Calculated properties

The Ge(Si)-Al(Si) complex in 4H-carborundum [P63mc] (both defect sites at hexagonal (h) Si positions, net magnetization 1 μB in charge state 0 and 0 μB in charge state -1) was studied in DD-r2SCAN (remark: the pair isn't bound at some charges), where its transition level above valence band (0/-1) equals 0.30 eV and its transition level below conduction band (0/-1) equals 3.20 eV.

Within DD-RSH-CAM, the point defect Ir(Al) in AlInP2 [P-4m2] (remark: spin-orbit coupling matters here, and is left out; less sure for a partly filled d or f shell; a charge may not be stable) is found to have a transition level above valence band (-1/-2) of 2.11 eV and a transition level below conduction band (-1/-2) of 0.27 eV.

Y on Hf's site next to a vacancy of O in HfO2 [Pca21] (in its lowest form at each charge) was studied in HSE06 hybrid DFT (remark: its two charges lie on unlike sites or axes; not checked against measurements), where its transition level above valence band (0/-1) equals 4.43 eV, its pressure coefficient of the transition level's height above the valence band (0/-1) equals 4 meV/GPa and its pressure coefficient of the transition level's depth below the conduction band (0/-1) equals 5 meV/GPa.

The V(C)-B(C) complex in carbon [Fd-3m] (spin-polarized, total moment 2 μB at charge state -1 and 1 μB at charge state -2) was studied in HSE06 hybrid DFT (remark: the pair isn't bound at some charges), where its transition level above valence band (-1/-2) equals 4.31 eV and its transition level below conduction band (-1/-2) equals 0.99 eV.

Within HSE06 hybrid DFT, interstitial Pt in MgZnSe2 [P-4m2] (an ordered alloy) (remark: a lower state may be missing; spin-orbit coupling matters here, and is left out; less sure for a partly filled d or f shell; a charge may not be stable; the host's gap may be too narrow; this method missed its lab check) is found to have a transition level above valence band (+2/+1) of 0.51 eV, a transition level below conduction band (+2/+1) of 2.43 eV, a transition level above valence band (+1/0) of 0.70 eV and a transition level below conduction band (+1/0) of 2.24 eV.

Within HISS, N on O's site in α-Al2O3 [R-3c] (net spin 0 μB at charge +3 and 1 μB at charge +2) (remark: it has rearranged away from the named sites; this method missed its lab check) is found to have a transition level above valence band (+3/+2) of 1.54 eV and a transition level below conduction band (+3/+2) of 7.91 eV.

Within DD-RSH-CAM + a hydrogenic model with r2SCAN's band mass, Li on Bi's site in rhombohedral Bi2Te3 [R-3m] (remark: spin-orbit coupling matters here, and is left out; this method missed its lab check) is found to have a transition level above valence band (0/-1) of 0.00 eV, a transition level below conduction band (0/-1) of 0.70 eV, a transition level above valence band (-1/-2) of 0.00 eV and a transition level below conduction band (-1/-2) of 0.70 eV.

Within DD-RSH-CAM, the point defect Cd(Y) in Al3YN4 [Cm] (chemically ordered alloy) (remark: this method missed its lab check) is found to have a transition level above valence band (0/-1) of 1.43 eV and a transition level below conduction band (0/-1) of 2.83 eV.

Within r2SCAN meta-GGA, the W(Hf)-Ga(Hf) complex in hafnium zirconate [Pc] (ordered alloy, lowest-energy configuration for each charge state) (remark: not checked against measurements) is found to have a transition level above valence band (+1/0) of 2.71 eV, a pressure coefficient of the transition level's height above the valence band (+1/0) of 4 meV/GPa and a pressure coefficient of the transition level's depth below the conduction band (+1/0) of 9 meV/GPa.

Interstitial Ru in Al7BN8 [Cm] (an ordered alloy) was studied in r2SCAN with HSE06 band edges (remark: a lower state may be missing; less sure for a partly filled d or f shell; an unsure finite-size correction; the host's gap may be too narrow), where its transition level above valence band (+3/+2) equals 1.09 eV and its transition level below conduction band (+3/+2) equals 4.00 eV.

Within HISS, Y on Ca's site in CaF2 [Fm-3m] (net spin 0 μB at charge +1 and 1 μB at charge 0) (remark: one charge is never the lowest (negative U); this method missed its lab check) is found to have a transition level above valence band (+1/0) of 9.89 eV and a transition level below conduction band (+1/0) of 0.71 eV.

The N(O)-Al(La) complex in hexagonal lanthanum(III) oxide [P-3m1] (charge-state-specific ground-state geometry) was studied in HSE06 hybrid DFT (remark: its two charges lie on unlike sites or axes; not checked against measurements), where its transition level above valence band (+4/+2) equals 1.89 eV.

one extra Ge atom in amorphous SiC:H containing 42% H (averaged over the lowest-energy site in each cell) was studied in r2SCAN meta-GGA (remark: not checked against measurements; the glass is a bond-switching model; charge or spin leaves the guest in some cells; a charge between them is left out, as it didn't stay on the guest; inside a band), where its transition level above valence band (+2/0) equals -0.04 eV.

Within r2SCAN+rVV10 with HSE06 band edges + a hydrogenic model with r2SCAN's band mass, the point defect Ge(As) in Al4Sb3As [P-43m] (chemically ordered alloy) (remark: spin-orbit coupling matters here, and is left out; this method missed its lab check) is found to have a transition level above valence band (0/-1) of 0.06 eV and a transition level below conduction band (0/-1) of 1.36 eV.

The point defect K(Hf) in hafnium orthosilicate [I41/amd] was studied in DD-RSH-CAM, where its transition level above valence band (-1/-2) equals 2.27 eV, its transition level below conduction band (-1/-2) equals 6.62 eV, its transition level above valence band (-2/-3) equals 2.72 eV and its transition level below conduction band (-2/-3) equals 6.17 eV.

Within HSE06 + a hydrogenic model with r2SCAN's band mass, the point defect H(i) in rhombohedral bismuth triselenide (remark: a lower state may be missing; spin-orbit coupling matters here, and is left out; this method missed its lab check) is found to have a transition level above valence band (+1/0) of 0.84 eV and a transition level below conduction band (+1/0) of 0.00 eV.

The point defect Mo(Sn) in tetragonal rutile stannic oxide (spin-polarized, total moment 0 μB at charge state +2 and 1 μB at charge state +1) was studied in r2SCAN meta-GGA (remark: this method missed its lab check), where its transition level above valence band (+2/+1) equals 0.60 eV and its transition level below conduction band (+2/+1) equals 1.18 eV.

The V(Al)-Ca(Al) complex in aluminium nitride (spin-polarized, total moment 1 μB at charge state +1 and 0 μB at charge state 0) was studied in HSE06 hybrid DFT (remark: the same atoms are lower as another defect), where its transition level above valence band (+1/0) equals 1.37 eV and its transition level below conduction band (+1/0) equals 4.22 eV.

The point defect Sb(Si) in sinoite (disilicon dinitride oxide) (spin-polarized, total moment 0 μB at charge state -1 and 1 μB at charge state -2) was studied in r2SCAN meta-GGA (remark: one charge is never the lowest (negative U); the same atoms are lower as another defect; this method missed its lab check), where its transition level above valence band (-1/-2) equals 5.10 eV and its transition level below conduction band (-1/-2) equals 0.53 eV.

Within HSE06 hybrid DFT, B on Ga's site next to Fe on Ga's site in wurtzite GaN [P63mc] (in its lowest form at each charge) (remark: not checked against measurements) is found to have a transition level above valence band (+1/0) of 0.27 eV, a pressure coefficient of the transition level's height above the valence band (+1/0) of -37 meV/GPa and a pressure coefficient of the transition level's depth below the conduction band (+1/0) of 75 meV/GPa.

Within DD-RSH-CAM, the point defect Rh(Al) in AlGa3P4 [P-43m] (chemically ordered alloy) (remark: less sure for a partly filled d or f shell; a lower state may be missing) is found to have a transition level above valence band (+1/-1) of 0.88 eV and a transition level below conduction band (+1/-1) of 1.50 eV.

Within HSE06 hybrid DFT, the V(Si)-Sn(Ge) complex in zinc blende SiGe (ordered alloy, lowest-energy configuration for each charge state) (remark: not checked against measurements) is found to have a transition level above valence band (-1/-2) of 0.66 eV, a pressure coefficient of the transition level's height above the valence band (-1/-2) of -6 meV/GPa and a pressure coefficient of the transition level's depth below the conduction band (-1/-2) of -11 meV/GPa.

The Pt(Si)-Al(Si) complex in elemental silicon (charge-state-specific ground-state geometry) was studied in r2SCAN meta-GGA (remark: the spin is unsure), where its transition level above valence band (0/-1) equals 0.52 eV, its pressure coefficient of the transition level's height above the valence band (0/-1) equals -7 meV/GPa and its pressure coefficient of the transition level's depth below the conduction band (0/-1) equals -11 meV/GPa.

N on P's site next to a vacancy of Ga in zinc-blende GaP [F-43m] (in its lowest form at each charge) was studied in r2SCAN meta-GGA (remark: not checked against measurements), where its transition level above valence band (-1/-2) equals 0.58 eV, its pressure coefficient of the transition level's height above the valence band (-1/-2) equals -10 meV/GPa and its pressure coefficient of the transition level's depth below the conduction band (-1/-2) equals -9 meV/GPa.